r²SCAN gives SrHOCl (space group P63mc) (+1.5% biaxial strain in the (11-20) plane) (remark: doubtful) a hole mass (harmonic mean over directions) of 3.697 m_e.
rev-vdW-DF2 predicts that Hf₃Br₂Cl₄ (space group P3m1) (-0.75% biaxial strain in the (0001) plane) has a volume of 21.9 Å³/atom.
MACE-MPA-0 (machine-learned potential) gives Mo₂CrPtN (space group P4/mmm) an energy of formation of -0.36 eV/atom.
GGA-PBEsol gives Fe₆N (space group P3̄1m) an energy of formation of -0.03 eV/atom.
PET-OMAD-S (machine-learned potential) gives Rb₃Nb₂S₁₁ (space group C2/c) (remark: without LO-TO splitting) a top optical phonon of 514 cm-1.
r²SCAN predicts that Sr5Ag (space group P4/mmm) (+1% biaxial strain in the (100) plane) has a lattice constant c of 16.86 Å, a density of 3.195 g/cm³, a mean distance to the nearest neighbour of 3.761 Å, a shortest distance from Sr to its first shell of neighbours of 3.446 Å, a longest distance from Sr to its first shell of neighbours of 4.395 Å and a strain normal to the (100) plane of -0.334 %.
DFT-LDA predicts that MoFe₂Pt (space group I4̄m2) has a density of states within about 0.2 eV of the Fermi level of 0.996 states/eV per atom, a mean Fermi velocity of 3.115 10⁵ m/s, a spin polarisation near the Fermi level of -7.80 %, a largest spin moment on one atom of 1.736 μB, a magnetocrystalline anisotropy (positive for an easy axis) of -0.052 meV/atom and a magnetocrystalline anisotropy per volume (positive for an easy axis) of -0.672 MJ/m³.
LAK gives Li₂HgSiSe₄ (space group Ama2) (remark: doubtful: it includes the strain energy of another functional's geometry) an energy of formation of -0.76 eV/atom.
HSE predicts that Pb₂Cd₂HgSe₅ (space group Cm) has a volume of 32.7 Å³/atom.
DFT-LDA predicts that PtLi₇ (space group Fm3̄m) (+1% biaxial strain in the (001) plane) has a volume of 14.7 Å³/atom.
HSE predicts that AlB2-type chromium diboride (space group P6/mmm) has a net moment of 0.77 μB/atom.
vdW-DF-cx predicts that RbLiMoO₄ (rubidium lithium molybdate) (space group P31c) (remark: doubtful) has a mean electron mass of 5.11 m_e.
evGW@r2SCAN predicts that InYAl₂N₄ (space group P3m1) has a calculated smallest direct gap of 2.657 eV.
HSE gives CaLaPd₂Pb₂ (space group P3̄m1) an energy of formation of -0.80 eV/atom.
BEEF-vdW predicts that Hf₂Zr₂Se₇Te (space group Pm) (+1.5% uniaxial strain along [100], other dimensions held) has an energy relative to the unstrained cell of 1.758 meV/atom and a uniaxial stress, positive in tension of 1.351 GPa.
rev-vdW-DF2 gives V₂Ti₂S₅Se₃ (space group Pm) a volume of 18.8 Å³/atom.